r²SCANh predicts that Mg2SnGe3O6 (space group Cm) (remark: doubtful: it includes the strain energy of another functional's geometry) has a mixing enthalpy with respect to C2/m MgSn2O3 and C2/m MgGe2O3 of 16.04 meV per atom.